Calculated properties

Crystal, Case, Theory, Remark, Result
the reaction NiCl2* → NiCl* + Cl* on Ni-terminated δ-Ni2Si(100) (axes b < a < c) precovered with 5.7 Cl per nm², 1.05 nm² cell, optB88-vdW//rev-vdW-DF2, the same calculation in rev-vdW-DF2 missed its lab check on clean surfaces' barriers; an adsorbed state may be short-lived; the saddle has no imaginary mode on a rigid slab, transition-state energy relative to the separately adsorbed products 0.79 eV
the reaction AlCl2* → AlCl* + Cl* on Al/Co-terminated CoAl(110) precovered with 5.5 P per nm², 0.91 nm² cell, rev-vdW-DF2, this method missed its lab check on clean surfaces' barriers; the saddle has no imaginary mode on a rigid slab; the surface itself rearranges, "transition-state energy relative to the separately adsorbed products 0.18 eV; transition-state energy relative to that on the clean surface, both referenced to the gas phase 0.77 eV"
surface reaction Si3H8(ads) → SiH3SiH2SiH2(ads) + H(ads) on Co/Si-terminated CoSi(100) initially covered with 8.5 Cl adatoms per nm², 1.17 nm² surface supercell, r²SCAN+rVV10//rev-vdW-DF2, "the same calculation in rev-vdW-DF2 missed its lab check on clean surfaces' barriers; the surface itself rearranges; the layer rearranges into a higher form than its reference, and a lower one may exist; the slab's lower magnetic state isn't used", transition-state energy relative to the separately adsorbed products 0.33 eV; apparent activation energy relative to the gas-phase reactant 0.48 eV
the reaction Si2H6* → SiH3SiH2* + H* on Mo(321) precovered with 5.4 Si per nm², 1.11 nm² cell, RPBE//rev-vdW-DF2, a bond is so stretched that an adsorbate may be little more than its pieces, transition-state energy relative to the separately adsorbed products 0.86 eV
the reaction Al(CH3)3* → Al(CH3)2* + CH3* on Al-terminated Al3Ta(110) precovered with 3.6 N(CH3)2 per nm², 1.4 nm² cell, RPBE//rev-vdW-DF2, "the layer rearranges into a higher form than its reference, and a lower one may exist; the saddle has no imaginary mode on a rigid slab; the barrier may be too low, as DFT didn't follow the whole path; the saddle is mainly another motion than the bond's breaking", transition-state energy relative to the separately adsorbed products 1.04 eV
the reaction AlH(CH3)2* → AlH(CH3)* + CH3* on Al/Rh-terminated RhAl(110) precovered with 15.8 Al per nm², 1.01 nm² cell, r²SCAN+rVV10//rev-vdW-DF2, the same calculation in rev-vdW-DF2 missed its lab check on clean surfaces' barriers; the surface itself rearranges; an adsorbed state may be short-lived, transition-state energy relative to the separately adsorbed products 0.12 eV
the reaction CH3OH* → CH3O* + H* on Ir(111) precovered with 9.7 O per nm², 1.03 nm² cell, RPBE//rev-vdW-DF2, "the layer rearranges into a higher form than its reference, and a lower one may exist; the barrier may be too high, as the path starts above the reactants' lowest state; the search may have missed a lower arrangement of the layer", transition-state energy relative to the separately adsorbed products 0.35 eV
the reaction SiCl4* → SiCl3* + Cl* on Si-terminated NiSi2(111) precovered with 15.6 Ni per nm², 1.15 nm² cell, RPBE//rev-vdW-DF2, DFT didn't follow the whole path, transition-state energy relative to the separately adsorbed products 1.22 eV; apparent activation energy relative to the gas-phase reactant 0.57 eV
the reaction MoO2Br2* + Si* → MoO2Br* + SiBr* on Si-terminated Mo3Si(110) precovered with 17.7 Si per nm², 1.35 nm² cell, optB88-vdW//rev-vdW-DF2, "the same calculation in rev-vdW-DF2 missed its lab check on clean surfaces' barriers; the surface itself rearranges; the layer rearranges into a higher form than its reference, and a lower one may exist; the search may have missed a lower arrangement of the layer; a lower path, on which other bonds change too, may exist", "transition-state energy relative to the separately adsorbed products 0.80 eV; transition-state energy relative to that on the clean surface, both referenced to the gas phase 0.56 eV"
surface reaction HCOOH(ads) → HCO(ads) + OH(ads) on CO-covered Ru(0001) (5.9 CO per nm²), 1.02 nm² surface supercell, RPBE//rev-vdW-DF2, an adsorbed state may be short-lived, transition-state energy relative to the separately adsorbed products 0.65 eV
reaction Si3H8* + F* → SiH3SiH2SiH2* + HF* on Si-terminated PtSi(011) (axes b < a < c) precovered with 5.1 F per nm², 1.58 nm² surface supercell, RPBE//rev-vdW-DF2, -, transition-state energy relative to the separately adsorbed products 1.62 eV
the reaction SiH3CH3* → CH3* + SiH3* on Si-terminated IrSi(011) (axes b < a < c) precovered with 8.9 CH3 per nm², 1.57 nm² cell, r²SCAN+rVV10//rev-vdW-DF2, "the same calculation in rev-vdW-DF2 missed its lab check on clean surfaces' barriers; the layer has a lower arrangement that the search missed; the barrier may be too high, as the path starts above the reactants' lowest state; counts from the reactant's rearranged layer; the top may be too high, as its layer is in a higher form than the reactant's; the barrier may be too low, as DFT didn't follow the whole path", transition-state energy relative to the separately adsorbed products 3.03 eV; apparent activation energy relative to the gas-phase reactant 2.67 eV
elementary step Si3H8* → SiH3SiH2SiH2* + H* on the Si termination of tetragonal MoSi2(112) at 6.5 nm⁻² Br precoverage, 1.24 nm² surface supercell, r²SCAN+rVV10//rev-vdW-DF2, "the same calculation in rev-vdW-DF2 missed its lab check on clean surfaces' barriers; the surface itself rearranges; the layer rearranges into a higher form than its reference, and a lower one may exist; the layer has a lower arrangement that the search missed", transition-state energy relative to the separately adsorbed products 1.19 eV
"NiCl2* + H* → NiCl* + HCl* step on the (111) surface of NiSi, Ni/Si-terminated and precovered with 2.6 H per nm²", 1.16 nm² surface supercell, RPBE//rev-vdW-DF2, "the layer rearranges into a higher form than its reference, and a lower one may exist; the barrier may be too low, as DFT didn't follow the whole path", transition-state energy relative to the separately adsorbed products 0.42 eV
"SiH2Cl2* ⟶ SiH2Cl* + Cl* on a 9.2 nm⁻² Cl-precovered, Si-terminated TaSi2(10-12) surface", 1.53 nm² surface supercell, optB88-vdW//rev-vdW-DF2, "the same calculation in rev-vdW-DF2 missed its lab check on clean surfaces' barriers; the surface itself rearranges; the layer rearranges into a higher form than its reference, and a lower one may exist; an adsorbed state may be short-lived; the layer has a lower arrangement that the search missed; counts from the reactant's rearranged layer; the top may be too high, as its layer is in a higher form than the reactant's; may include a further rebuilding of the surface; the layer is metastable; only an estimate, as no saddle converged", transition-state energy relative to the separately adsorbed products 1.81 eV
dissociation of WO2* into WO* and O* on the Si-terminated (112) surface of tetragonal WSi2 precovered with 16.9 Si/nm², 1.24 nm² surface supercell, rev-vdW-DF2, this method missed its lab check on clean surfaces' barriers; the surface itself rearranges; the layer rearranges into a lower form than its reference; the layer has a lower arrangement that the search missed, transition-state energy relative to the separately adsorbed products 1.07 eV
hydrogen loss from adsorbed SiH3Cl (SiH3Cl* → SiH2Cl* + H*) on the Si-terminated C54-TiSi2(111) slab carrying 4.4 preadsorbed CH3CH(CH3)O/nm², 1.36 nm² surface supercell, optB88-vdW//rev-vdW-DF2, "the same calculation in rev-vdW-DF2 missed its lab check on clean surfaces' barriers; the surface itself rearranges; the layer rearranges into a higher form than its reference, and a lower one may exist; the layer has a lower arrangement that the search missed; counts from the reactant's rearranged layer; the top may be too high, as its layer is in a higher form than the reactant's; the search may have missed a lower arrangement of the layer", transition-state energy relative to the separately adsorbed products 0.21 eV